zinc blende aluminum monophosphide in F4̄3m, Ge_{P} defect / the study of a defect (r2SCAN, along one configuration coordinate) / width of the defect's emission band at half its height, at 300 K: 0.33 eV / defect's Huang-Rhys factor: 7.2
Sr₂HfO₄ (strontium hafnium oxide) in P4₂/ncm, Sc_{Hf} defect / the study of a defect (r2SCAN, along one configuration coordinate) / width of the defect's emission band at half its height, at 300 K: 0.63 eV / defect's Huang-Rhys factor: 21.8
BaSr₃Ti₄O₁₂ (barium strontium titanium oxide) in I4mm, Sc_{Ti} defect / the study of a defect (r2SCAN, along one configuration coordinate) / width of the defect's emission band at half its height, at 300 K: 0.59 eV / defect's Huang-Rhys factor: 14.1
Ag2Ga2SeS3 in C2, Ag on Ga's site / the study of a defect (r2SCAN, along one configuration coordinate) / width of the defect's emission band at half its height, at 300 K: 0.19 eV
C₂S₂F₄ in Pbca, Ga_{C} defect / the study of a defect (r2SCAN+rVV10, along one configuration coordinate) (remark: relaxed again to a volume 10% smaller than its try's) / width of the defect's emission band at half its height, at 300 K: 0.54 eV / defect's Huang-Rhys factor: 13.2
scandium sesquioxide in R3̄c, vanadium incorporated on the scandium sublattice / the study of a defect (r2SCAN, along one configuration coordinate) / width of the defect's emission band at half its height, at 300 K: 0.68 eV / defect's Huang-Rhys factor: 14.9
Cu₆Zn₃Sn₃Se₄S₈ in Cm, Cr_{Cu} defect / the study of a defect (r2SCAN, along one configuration coordinate) / width of the defect's emission band at half its height, at 300 K: 0.17 eV
indium(II) sulfide in Pnnm, Mg_{In} defect / the study of a defect (r2SCAN, along one configuration coordinate) / width of the defect's emission band at half its height, at 300 K: 0.44 eV / defect's Huang-Rhys factor: 23.4
SnS2 in Fd-3m, In on Sn's site / the study of a defect (r2SCAN, along one configuration coordinate) / width of the defect's emission band at half its height, at 300 K: 0.38 eV / defect's Huang-Rhys factor: 18.4
BeSnAsP in Cc, vanadium incorporated on the tin sublattice / the study of a defect (r2SCAN, along one configuration coordinate) / width of the defect's emission band at half its height, at 300 K: 0.24 eV / defect's Huang-Rhys factor: 3.8
MgZnSi₂As₄ in I4̄, Fe_{Si} defect / the study of a defect (r2SCAN, along one configuration coordinate) / width of the defect's emission band at half its height, at 300 K: 0.21 eV / defect's Huang-Rhys factor: 4.3
Cd₄ZnS₅ (cadmium zinc sulfide) in R3m, K_{Cd} defect / the study of a defect (r2SCAN, along one configuration coordinate) / width of the defect's emission band at half its height, at 300 K: 0.33 eV / defect's Huang-Rhys factor: 15.2
marcasite FeTe2 in Pnnm, Ag on Fe's site / the study of a defect (r2SCAN, along one configuration coordinate) / width of the defect's emission band at half its height, at 300 K: 0.12 eV
Ga2Te3 in Cc, Ni on Ga's site / the study of a defect (r2SCAN+rVV10, along one configuration coordinate) / width of the defect's emission band at half its height, at 300 K: 0.21 eV / defect's Huang-Rhys factor: 10.1
Ga₇Te₁₀ (gallium telluride) in R32, As_{Te} defect / the study of a defect (r2SCAN+rVV10, along one configuration coordinate) / width of the defect's emission band at half its height, at 300 K: 0.28 eV / defect's Huang-Rhys factor: 16.5
Sb16Se21S3 in P-1, Ge on Se's site / the study of a defect (r2SCAN+rVV10, along one configuration coordinate) / width of the defect's emission band at half its height, at 300 K: 0.33 eV / defect's Huang-Rhys factor: 29.0